With r2SCAN, we obtain for a TeZn(111) slab (F-43m, #216) (21.2 Å thick slab, stepped cut, 8.65 × 8.65 Å surface cell, γ = 60°, Zn atom 1.41 Å below the topmost atom on one of the two faces) (remark: may depend on the slab's thickness) a Bader charge of 0.61 e and a shortest Zn-Te distance of 2.574 Å.
Calculations on an O2Si(001) slab (P41212, #92) (α-cristobalite structure, 20.7 Å slab, cut between atomic planes 0.79 Å apart, with O outermost on both sides, reconstructed in a cell of 4.97 × 9.94 Å, for the O atom 1.28 Å below the outermost atom) with r2SCAN (remark: may depend on the slab's thickness; the slab may have begun to change phase, so it may depend on the thickness) yield a Bader charge of -1.63 e and a shortest O-Si distance of 1.594 Å.